crystal; symmetry; case; theory; remark; result
anti-K2NiF4-type K4OBr2; -; -; r2SCAN+rVV10; -; "change of the mean refractive index with pressure 13.26 10⁻³ per GPa; largest stress-optic coefficient 5.72 per TPa; largest acousto-optic figure of merit for longitudinal sound 3.53 10⁻¹⁵ s³/kg; largest Brillouin figure n⁷p²/ρv 81.0 10⁻⁹ m² s/kg"
Co5Hf; F-43m; -; r²SCAN; -; "largest atomic moment 1.92 μB; magnetisation 1.21 T; size of the spin polarisation at Fermi level 54 %; lead of parallel spins over the best other order 112 meV per magnetic atom"
PbPdTi (001) surface; Pnma; -; PBEsol; -; surface energy 1.39 J/m2
InPdZrLi; F-43m; -; r²SCAN; -; bulk modulus 113 GPa
LaSr2O3; I4/mmm; -; PBEsol; -; "density 6.03 g/cm³; states at Fermi level 0.22 per eV per atom"
ScBa3Te5; P6_3/mcm; -; r2SCAN+rVV10; -; volume 34.3 Å³/atom
SnAlF5; P2_1; -; r²SCAN; -; magnetic moment 0.00 μB/atom
MoW5 (021) surface; Cmmm; -; r2SCAN+rVV10; -; work function 4.50 eV
Sn4In8Cd4AsP15; Cm; -; r2SCAN+rVV10; -; "density 4.85 g/cm³; energy above competing phases 2 meV/atom; cohesive energy 3.28 eV/atom"
stannite CdCu2SiTe4; I-42m; temperature: 900, bands: hse06, carriers: electrons, doping: 19; perturbation theory (r2SCAN); -; electronic permittivity, as AMSET was given it 10.8
AlIn4Cd3; I4/mmm; -; r2SCAN+rVV10; -; "density 7.46 g/cm³; energy above competing phases 90 meV/atom; cohesive energy 2.19 eV/atom; states at Fermi level 0.38 per eV per atom"
PtSrO2 (100) surface; Pmmm; -; r²SCAN; -; ionization potential 1.36 eV
WTa (103) surface; P4/nmm; -; r²SCAN; -; surface energy 3.22 J/m2
LaTeS; P4/nmm; -; r2SCAN, for the best-conducting or the mean polarisation; above a zero of ε1 at 2.47 eV that is too damped to count; energy of the lowest plasmon for the best-conducting or the mean polarisation 10.98 eV
SnAg2S2Cl2; R-3m; -; r²SCAN; -; magnetic moment 0.00 μB/atom
Pt3Co; Cmmm; u: 5.0, double counting: fixed, bands: pbesol, kelvin: 600; PBEsol+DMFT at 600 K with U = 5 eV and a fixed double counting, paramagnetic, with an assumed rate for phonons; -; "paramagnet's resistivity at 600 K by DMFT 29 μΩ cm; paramagnet's Seebeck coefficient at 600 K by DMFT -8 μV/K"